First-principles data

| Compound | System | Method | Remark | O 1s XPS binding energy referred to the vacuum level of the surface before adsorption and calibrated to a single measured peak [eV] | O 1s binding energy shift relative to the substrate peak [eV] | Initial-state term of ΔE_B(O 1s) relative to the substrate line [eV] | O 1s XPS shift due to final-state effects, measured from the substrate's own peak [eV] |
|---|---|---|---|---|---|---|---|
| low-cristobalite SiO2 (101) facet terminated by single silanols at 4.9/nm² | surface O atom (bonded to H and Si, and to Hf of the adsorbate; donating an H bond to O; level with the adsorbate-free surface's top heavy atom) beside the adsorbed product of the step Hf-O-H* + TiCl4 → Hf-O-TiCl3* + HCl (earlier: HfCl4 binds at O-H and loses Cl as HCl, then H2O replaces the grafted group's Cl with OH, releasing HCl (three times)), θ = 0.61 nm⁻² | r2SCAN ΔSCF on r2SCAN+rVV10 geometries | its lab check passed, but had no case like this; the product may have lower forms | 539.84 | 1.87 | 1.76 | 0.11 |